First-principles data

crystal & space group & system & experiment & method & remark & result \\
\hline
GaAlN2 & Pm & +2.4% biaxial strain in the (010) plane & - & DFT-PBEsol & doubtful & harmonic mean of the directional hole effective masses 0.597 mₑ \\
orthorhombic Si$_2$N$_2$O & Cmc2$_1$, orthorhombic & +3% biaxial strain in the (100) plane, other dimensions held & - & WC & - & harmonic mean of the directional hole effective masses 1.944 mₑ \\
rhombohedral Ga$_5$AlP$_2$As$_4$ & R3, rhombohedral & at 4 GPa & - & DFT-PBE & - & harmonic mean of the directional hole effective masses 0.193 mₑ \\
hexagonal ordered W$_{0.75}$Mo$_{0.25}$Te$_2$ & P$\bar{6}$m2, hexagonal & - & - & DFT-PBEsol & doubtful & harmonic mean of the directional hole effective masses 0.504 mₑ \\
tetragonal Sn$_2$ZrTiO$_6$ & P4/mmm, tetragonal & - & - & DFT-PBEsol & - & harmonic mean of the directional hole effective masses 0.344 mₑ \\
delafossite CuTaN$_2$ & - & +1.6% biaxial strain in the (10-10) plane, other dimensions held & - & DFT-r2SCAN & - & harmonic mean of the directional hole effective masses 0.358 mₑ; strain energy per atom 10.51 meV atom⁻¹; mean biaxial stress (tension positive) 8.520 GPa \\
rhombohedral Pb$_3$CdSe$_2$Te$_2$ & R3m, rhombohedral & +1.5% shear strain between [11-20] and [1-100] & - & DFT-PBEsol & - & harmonic mean of the directional hole effective masses 0.273 mₑ; strain energy per atom 0.415 meV atom⁻¹; shear stress component 0.304 GPa \\
Li4TaBiNb2O12 & R3 & +3% uniaxial strain along [0001] & - & r2SCAN+D3(BJ) & doubtful & harmonic mean of the directional hole effective masses 1.925 mₑ \\
orthorhombic Cs$_2$Pb$_2$Cl$_3$I$_3$ & Pmm2, orthorhombic & at 1.5 GPa & - & DFT-PBEsol & - & harmonic mean of the directional hole effective masses 0.233 mₑ \\
rhombohedral RbLiTa$_2$O$_6$ & R3m, rhombohedral & - & - & mBJ & - & harmonic mean of the directional hole effective masses 1.892 mₑ \\
orthorhombic BaSiO$_3$ & Amm2, orthorhombic & - & - & DFT-PBEsol & - & harmonic mean of the directional hole effective masses 1.701 mₑ; shear modulus (VRH average) 55.09 GPa; Young's modulus (Voigt–Reuss–Hill average) 138.7 GPa; ν$_H$ 0.259; longitudinal acoustic velocity (polycrystalline average) 5.605 km s⁻¹ \\
trigonal Cd$_2$HgF$_6$ & P$\bar{3}$m1, trigonal & -3% biaxial strain in the (0001) plane & - & DFT (LDA) & - & harmonic mean of the directional hole effective masses 2.803 mₑ \\
cubic LaAlO3 & Pm-3m & +2.4% biaxial strain in the (111) plane, other dimensions held & - & rSCAN & - & harmonic mean of the directional hole effective masses 0.934 mₑ \\
triclinic La$_3$SiI$_5$ & P$\bar{1}$, triclinic & - & - & DFT-PBEsol & doubtful & harmonic mean of the directional hole effective masses 0.831 mₑ \\
cubic TlBr & Pm$\bar{3}$m, cubic & on the lattice of TlCl & unstrained TlBr (cubic, Pm-3m): hole mass 0.7 m_e (polaron) & DFT (LDA) & - & harmonic mean of the directional hole effective masses 0.177 mₑ \\
tetragonal Rb$_3$Ca$_2$Cl$_7$ & I4/mmm, tetragonal & +2% biaxial strain in the (110) plane, other dimensions held & - & DFT-PBEsol & - & harmonic mean of the directional hole effective masses 2.275 mₑ; strain energy per atom 3.124 meV atom⁻¹; mean biaxial stress (tension positive) 0.881 GPa \\
PbCd5S2Se4 & Cm & -0.75% uniaxial strain along [010] & - & GLLB-SC & doubtful & harmonic mean of the directional hole effective masses 1.219 mₑ \\
monoclinic ordered NiCl$_{1.5}$Br$_{0.5}$ & C2/m, monoclinic & - & - & DFT (LDA) & - & harmonic mean of the directional hole effective masses 1.067 mₑ; maximum spin magnetic moment on a single atom 1.397 μ_B \\
trigonal WMo$_3$S$_3$Se$_5$ & P3m1, trigonal & +2.4% biaxial strain in the (0001) plane, other dimensions held & - & GFN1-xTB (tight binding) & - & harmonic mean of the directional hole effective masses 1.226 mₑ; strain energy per atom 11.73 meV atom⁻¹; mean biaxial stress (tension positive) 3.968 GPa \\
orthorhombic YAl$_2$N$_3$ & Cmc2$_1$, orthorhombic & - & - & DFT-PBE & - & harmonic mean of the directional hole effective masses 1.277 mₑ \\
Ga4TeSe2S & R3m & - & - & PBE+D3(BJ) & - & harmonic mean of the directional hole effective masses 0.279 mₑ \\
rhombohedral Bi$_3$InS$_3$Se$_3$ & R3m, rhombohedral & +1% biaxial strain in the (001) plane & - & PBE+D3(BJ) & - & harmonic mean of the directional hole effective masses 0.614 mₑ; strain energy per atom 1.425 meV atom⁻¹; mean biaxial stress (tension positive) 0.898 GPa \\
pre-perovskite PbTiO3 & I4/m & - & - & DFT-PBE & - & harmonic mean of the directional hole effective masses 1.231 mₑ \\
GaAl2BN4 & Pmm2 & at 8 GPa & - & DFT-r2SCAN & - & harmonic mean of the directional hole effective masses 1.158 mₑ \\